Computed values

crystal  space group  functional  formation energy from the elements [eV atom⁻¹]  experiment
K2SiO3  Cmcm  r2SCAN  -2.52  K2SiO3 (phase not stated): formation enthalpy -1548.1 kJ/mol (single crystal, 298.15 K, HF solution calorimetry)
hexagonal Ru3Ir  P63/mmc  r2SCAN  0.01  -
triclinic (Te4)(S2O6)  P-1  r2SCAN+rVV10  -0.82  -
B27 titanium monosilicide  -  r2SCAN  -0.80  formation enthalpy -0.824 eV/atom